Simulation summary

We ran r2SCAN+D3(BJ) on SbGaSSe2 in R3m and found that its electron band mass is 0.22 mₑ.
When VWPt6 in P-6m2 is calculated with SCAN, the volume per atom is 14 Å3/atom.
When Sn3SbO4F3 in R3 is calculated with SevenNet-0 (machine-learned potential), the lowest zone-centre optic mode frequency (negative when imaginary) is 50.12 1/cm.
We ran M05-2X on InGa3Al2N6 in P3m1 and found that its theoretical direct band gap is 5.434 eV.